We ran HSE on C₄Ge₃Sn (Pm) and found that its E_form is 0.97 eV atom⁻¹.
We ran MACE-MPA-0 (machine-learned potential) on MoReV₂ (F4̄3m) and found that its E_form is -0.24 eV atom⁻¹.
We ran r2SCAN+rVV10 on Ge₂S₂SeSn₂Te (Pm) and found that its E_form is -0.30 eV atom⁻¹.
We ran HSE on Br₆IrLiRb₂ (P3̄m1) (remark: doubtful: it includes the strain energy of another functional's geometry) and found that its E_form is -1.36 eV atom⁻¹.
When AlAu₄Hf (Cmmm) is calculated with HSE, the E_form is -0.50 eV atom⁻¹.
When BaSO4 (I41/amd) is calculated with GGA-PBEsol, the E_form is -2.31 eV atom⁻¹. Experimentally, BaSO4 (Pnma) has a formation enthalpy of -1465 kJ/mol, or -2.531 eV/atom (298.15 K).
When CaIn₄O₈Sr (F4̄3m) is calculated with r²SCAN, the E_form is -2.21 eV atom⁻¹.
We ran HSE on Al₄RuTi (Amm2) (remark: doubtful: it includes the strain energy of another functional's geometry) and found that its E_form is -0.52 eV atom⁻¹.
We ran HSE on Ga3BN3As (P3m1) and found that its E_form is -0.41 eV atom⁻¹.
We ran GGA-PBEsol on BiOPSr₄ (I4mm) and found that its E_form is -1.57 eV atom⁻¹.
When LuNbSe4 (P2/c) is calculated with BEEF-vdW, the E_form is -1.00 eV atom⁻¹.
We ran HSE on CdOSc₂Zr (P4/mmm) and found that its E_form is -1.33 eV atom⁻¹.
We ran HSE on AsPtY (P6̄m2) (remark: doubtful: it includes the strain energy of another functional's geometry) and found that its E_form is -1.45 eV atom⁻¹.
When Ta3V (Cmcm) is calculated with HSE (remark: doubtful: it includes the strain energy of another functional's geometry), the E_form is 0.05 eV atom⁻¹.
When Sr2ZnN2 (C2/m) is calculated with GGA-PBEsol, the E_form is -0.55 eV atom⁻¹.
When C₆Ca₂MgN₆O₆ (R3̄) is calculated with optB88-vdW, the E_form is -1.35 eV atom⁻¹.
We ran r2SCAN+SOC on AlAu₂Cu (Cmmm) and found that its E_form is -0.26 eV atom⁻¹.
When AlHfNaO₆Pb (R3) is calculated with r²SCAN, the E_form is -2.50 eV atom⁻¹.
We ran HSE on As₅Ga₂In₃ (R3m) (remark: doubtful: it includes the strain energy of another functional's geometry) and found that its E_form is -0.37 eV atom⁻¹.
When AgCl₆RbSn (P312) is calculated with DFT-LDA, the E_form is -1.23 eV atom⁻¹.
We ran HSE on Nb₄Ta (I4/mmm) (remark: doubtful: it includes the strain energy of another functional's geometry) and found that its E_form is 0.00 eV atom⁻¹.
When Pb₄S₃Se₂Zn (I4mm) is calculated with HSE, the E_form is -0.54 eV atom⁻¹.
We ran HSE on TiVCu2Ge4 (P4mm) (remark: doubtful: it includes the strain energy of another functional's geometry) and found that its E_form is -0.25 eV atom⁻¹.
We ran TPSS on Bi₂SSc₃ (Immm) (remark: doubtful: it includes the strain energy of another functional's geometry) and found that its E_form is -1.05 eV atom⁻¹.